First-principles data

Crystal; Space group; Method; Plasma frequency [eV]; r.m.s. Fermi speed [×10⁵ m/s]; ρλ [×10⁻¹⁶ Ω m²]; min. plasma freq. [eV]; Plasma frequency along the direction where it is highest [eV]; Electrical resistivity times electron mean free path (ρ·λ) for transport along the best axis [×10⁻¹⁶ Ω m²]
tetragonal TiIn2; P4/mmm; r²SCAN; 4.87; 6.44; 14.4; 3.77; 5.34; 12.0